Formula & Case & Theory & Remark & Result \\
\hline
substrate-free ultrathin film of anatase-type TiO$_{2}$ (parent space group I41/amd, (101) orientation, 2 cation layers) & nothing adsorbed on either face & r2SCAN+rVV10 & not checked against measurements & effective coordination number in cation layer 1 (counted from the surface, mean of both faces) 5.1 \\
a free-standing (001) film of 6 cation layers cut from θ (C2/m) Al2O3 & indexed on a 11.8 × 2.9 × 5.6 Å cell, 2×1 cell, with 3 HF taken up on each face per 34 Å² cell & r2SCAN+rVV10 & not checked against measurements & effective coordination number in cation layer 1 (counted from the surface, mean of both faces) 4.8; effective coordination number in cation layer 2 (counted from the surface, mean of both faces) 4.9; effective coordination number in cation layer 3 (counted from the surface, mean of both faces) 4.9 \\